Calculated properties

Within HSE06, the (110) face of LaPtAuGa2 [P4/nmm, #129] (6.6 Å thick layer) is found to have a theoretical band gap of 0.00 eV.
InGa3P3Sb [Pm] was studied in r²SCAN+D3(BJ), where its theoretical band gap equals 0.23 eV.